{"formula": "InGaAl10N10As2", "sg": "No. 1", "case": "[100] axis strained uniaxially by +3%", "xc": "DFT-r2SCAN", "longest distance from In to its first shell of neighbours [Å]": 2.238, "mean transverse strain [%]": -0.781}
{"formula": "Sr2LuInTe4", "sg": "No. 10", "case": "at 3 GPa", "xc": "DFT-r2SCAN", "longest distance from In to its first shell of neighbours [Å]": 3.206, "change in volume [%]": -6.916}
{"formula": "Zn4InPbSi2As8", "sg": "No. 38", "case": "[010] axis strained uniaxially by +1%", "xc": "DFT-r2SCAN", "longest distance from In to its first shell of neighbours [Å]": 2.646, "mean transverse strain [%]": -0.308}
{"formula": "indium(I) selenide", "sg": "No. 42", "case": "at 3 GPa", "xc": "DFT-PBEsol", "longest distance from In to its first shell of neighbours [Å]": 3.054, "change in volume [%]": -10.79}
{"formula": "Mg2In4AlZnSn4", "sg": "No. 23", "case": "ε_biax = -1.5% in the (010) plane", "xc": "DFT-r2SCAN", "longest distance from In to its first shell of neighbours [Å]": 3.320, "strain normal to the (010) plane [%]": 0.875}
{"formula": "V2InO6", "sg": "No. 12", "case": "ε_biax = +0.75% in the (001) plane", "xc": "DFT-r2SCAN", "longest distance from In to its first shell of neighbours [Å]": 2.227, "strain normal to the (001) plane [%]": -0.706}
{"formula": "MgRuIn", "sg": "No. 38", "case": "ε_biax = -1.2% in the (001) plane", "xc": "DFT-r2SCAN", "longest distance from In to its first shell of neighbours [Å]": 3.539, "strain normal to the (001) plane [%]": 0.872}
{"formula": "Hf4InGa", "sg": "Cmmm", "xc": "DFT-r2SCAN", "longest distance from In to its first shell of neighbours [Å]": 2.975}
{"formula": "LuNiIn2", "sg": "Cmcm", "xc": "DFT-r2SCAN", "longest distance from In to its first shell of neighbours [Å]": 3.365}
{"formula": "LaPdInGa2", "sg": "No. 44", "case": "ε_biax = +4.5% in the (100) plane", "xc": "DFT-r2SCAN", "longest distance from In to its first shell of neighbours [Å]": 2.825, "strain normal to the (100) plane [%]": -3.910}
{"formula": "In3Al2N4As", "sg": "No. 44", "case": "ε_biax = +1.6% in the (001) plane", "xc": "DFT-r2SCAN", "longest distance from In to its first shell of neighbours [Å]": 2.213, "strain normal to the (001) plane [%]": -2.073}
{"formula": "In4CuO7", "sg": "C2/m", "case": "at 4 GPa", "xc": "DFT-r2SCAN", "longest distance from In to its first shell of neighbours [Å]": 2.364, "change in volume [%]": -4.958}
{"formula": "BaIn2O4", "sg": "No. 11", "case": "ε_biax = -0.8% in the (100) plane", "xc": "DFT-r2SCAN", "longest distance from In to its first shell of neighbours [Å]": 2.263, "strain normal to the (100) plane [%]": 0.532}
{"formula": "indium bismuthide", "sg": "No. 187", "case": "+2% axial strain along [0001] at fixed cross-section", "xc": "DFT-r2SCAN", "remark": "doubtful", "longest distance from In to its first shell of neighbours [Å]": 3.611}
{"formula": "AuIn2", "sg": "No. 62", "case": "ε_biax = +1% in the (010) plane", "xc": "DFT-r2SCAN", "longest distance from In to its first shell of neighbours [Å]": 3.646, "strain normal to the (010) plane [%]": -1.215}
{"formula": "Au3In", "sg": "No. 59", "case": "ε_biax = +0.75% in the (001) plane", "xc": "DFT-r2SCAN", "longest distance from In to its first shell of neighbours [Å]": 3.035, "strain normal to the (001) plane [%]": -1.034}
{"formula": "brownmillerite Sr2In2O5", "case": "ε_biax = +0.8% in the (100) plane", "xc": "DFT-r2SCAN", "longest distance from In to its first shell of neighbours [Å]": 2.256, "strain normal to the (100) plane [%]": -0.818}
{"formula": "Pt3Pd2In", "sg": "No. 70", "case": "at 5 GPa", "xc": "DFT-r2SCAN", "longest distance from In to its first shell of neighbours [Å]": 2.833, "change in volume [%]": -2.231}
{"formula": "InAlPAs", "sg": "No. 25", "case": "[001] axis strained uniaxially by -1.5%", "xc": "DFT-PBEsol", "longest distance from In to its first shell of neighbours [Å]": 2.596, "mean transverse strain [%]": 0.525}
{"formula": "Cu4In4Se7S", "sg": "No. 44", "xc": "DFT-r2SCAN", "longest distance from In to its first shell of neighbours [Å]": 2.619}
{"formula": "InNbO4", "sg": "P2/c", "case": "-1.6% uniaxial strain along [100]", "xc": "DFT-r2SCAN", "longest distance from In to its first shell of neighbours [Å]": 2.239, "mean transverse strain [%]": 0.643}
{"formula": "indium monosulfide", "sg": "No. 58", "case": "[100] axis strained uniaxially by -1.5%", "xc": "DFT-HSE06", "longest distance from In to its first shell of neighbours [Å]": 2.801, "mean transverse strain [%]": 0.239}
{"formula": "La3In4Ge2", "sg": "No. 12", "case": "ε_biax = -1.5% in the (001) plane", "xc": "DFT-r2SCAN", "longest distance from In to its first shell of neighbours [Å]": 2.816, "strain normal to the (001) plane [%]": 0.372}
{"formula": "CoAgInBi", "sg": "No. 31", "case": "[100] axis strained uniaxially by -0.75%", "xc": "DFT-r2SCAN", "longest distance from In to its first shell of neighbours [Å]": 2.821, "mean transverse strain [%]": 0.323}